First-principles data

We ran r2SCAN+rVV10 on scandium-doped HfO2 in the polar Pca2_1 phase, Sc on 12.5% of cation sites with compensating V_O on 3.12% of O sites (zero external stress, random alloy modelled by one Hf28Sc4O62 SQS) and found that its effective coordination number around Sc is 6.1, its mean bond length around Sc is 2.126 angstrom, its effective coordination number around Hf is 6.6, its mean bond length around Hf is 2.125 angstrom, its effective coordination number around O is 3.4 and its mean bond length around O is 2.124 angstrom.

We ran HSE06 (partly with r2SCAN force constants) + T-matrix and Boltzmann transport on a Cr-on-Si substitution in β-Si3N4 (RTA at 300 K, 1×10^20 uncharged defects per cm³, each with 2 unpaired electrons) (remark: the same calculation in r2SCAN missed its lab check; leaves out scattering by the defect's spin or reorientation; this method makes the pure crystal's conductivity far too high) and found that its frequency below which phonons contribute 50% of κL is 3.4 THz and its cutoff phonon mean free path for 50% accumulation of κ_lat is 420 nm.

When polar orthorhombic HfO2 (space group 29) with a cation-site Zr fraction of 50% (zero stress, single Hf16Zr16O64 SQS, single domain, axis 1 ∥ long axis, axis 3 ∥ P (fluorite reference)) is calculated with GGA-PBEsol (remark: not checked against measurements), the piezoelectric charge constant d33 is -2.3 pm/V, the piezoelectric charge constant d31 is -2.4 pm/V, the piezoelectric charge constant d32 is -2.4 pm/V, the piezoelectric charge constant d15 is -2.7 pm/V, the piezoelectric charge constant d24 is 8.4 pm/V and the piezoelectric strain coefficient d33,f of a laterally clamped film, along c is -3.82 pm/V.

When the Ir adatom on fcc Ir(111) (in a larger cell of 150 sites, ideal cut) is calculated with RPBE (remark: not checked against measurements), the E^f with respect to bulk is 1.61 eV.

We ran LAK on r2SCAN geometries on GaN (P63mc) with Ge on 1.39% of the Ga sites (6.1×10²⁰ cm⁻³) (periodic array of neutral dopants, at the undoped r2SCAN lattice, no spin-orbit coupling) (remark: the same calculation in HSE06 missed its lab check) and found that its Fermi level position above the VBM is 3.591 eV, its optical band gap widening is 1.012 eV, its electron Drude effective mass is 0.373 m_0 and its intraband plasma frequency is 1.50 eV.

When the reaction O-H* + MoO2Br2 → O-MoO2Br* + HBr at a full inhibitor layer of acetic acid (bound by AcOH + OH* → C2H3O2* + H2O; 3.4 per nm²) on amorphous SiO2 film surface with an areal OH density of 4.1/nm² (1.45 nm² of surface per supercell) is calculated with optB88-vdW//r2SCAN+rVV10 (remark: not checked against measurements; one patch of a glass that a learned potential made; the slab has a lower form), the TS energy relative to separated reactants is 0.62 eV, the Ea from the adsorbed state is 1.53 eV, the TS energy on the inhibited surface relative to that on the uninhibited surface, each at its best site is 0.62 eV, the reaction energy from the separated reactants to the adsorbed products is -0.38 eV and the ΔEr for non-interacting reactants going to non-interacting products is 0.01 eV.

When an In atom (bonded to 7 O; 3.96 Å from the defect) at an O vacancy (charge 0; the missing O was bonded to 1 In and 2 Ga; nearest metals Ga at 1.4 Å, Ga at 1.6 Å, In at 2.6 Å, In at 3.8 Å and In at 3.9 Å) in amorphous oxide of In and Ga in the atomic ratio 1:1 is calculated with HSE06 on r2SCAN geometries (remark: such values missed their lab check, which had only other elements; a learned potential made the glass), the quadrupole coupling constant C_Q of ¹¹⁵In is 252 MHz.

We ran r2SCAN ΔSCF on r2SCAN+rVV10 geometries on a surface O atom (bonded to 2 Zr, and to Mo of the adsorbate; 0.9 Å below the adsorbate-free surface's top heavy atom) beside the adsorbed product of the step O-H* + MoO2Cl2 → O-MoO2Cl* + HCl on hydroxylated monoclinic ZrO2(001), with 7.5 bridging OH per nm² (coverage 0.93 per nm²) (remark: its lab check passed, but had no case like this; the product may have lower forms) and found that its O 1s core ionization energy (relative to the vacuum level of the surface with no adsorbate, calibrated using one experimental peak) is 534.54 eV, its oxygen 1s core-electron binding energy shift (ΔCEBE) from the same level in the substrate is -0.49 eV, its O 1s initial-state shift vs. the substrate line is -0.51 eV and its core-hole screening contribution to the O 1s BE shift relative to the substrate signal is 0.02 eV.

When cod adsorbed on Rh(111) (cod: 1,5-cyclooctadiene) is calculated with rev-vdW-DF2, the change in zero-point vibrational energy (ZPVE) upon adsorption is -0.07 eV, the q_ads (Bader) is -0.07 e, the adsorbate-induced work function change, one adsorbate per 1.01 nm² is -1.43 eV and the highest adsorbate normal-mode frequency (harmonic approximation) is 2971 cm-1.

We ran r2SCAN on r2SCAN+rVV10 geometries on intact adsorbed W(CO)6 on bare a-InGaZnO4 surface (coverage 0.86 × 10¹⁴ cm⁻²) (remark: one small patch, and a learned potential made the glass; a bond of the surface opens) and found that its ΔE_vac (adsorbate-covered minus adsorbate-free surface) is -0.54 eV.

When near-interface trivalent silicon (two N back bonds, one O back bond), Si2N2O on Si(001) (d_int = 3.5 Å (in a-Si2N2O, from interface #1)) is calculated with TASK (remark: one site in one model; the same calculation in HSE06 missed its lab check), the effective Hubbard correlation energy U of the defect at charge 0 is 2.19 eV.

When the band of the O-H stretch of OH bonded to Hf (one mode per cell) at the reacting site before the step O-H* + HfCl4 → O-HfCl3* + HCl on OH-covered monoclinic HfO2(-111) (2.3 terminal OH nm⁻², 2.3 bridging OH nm⁻²) (computational cell 1.3 nm² in area) is calculated with rev-vdW-DF2 (remark: not checked against measurements), the IIR per cell (E ⊥ surface) is 12 km/mol.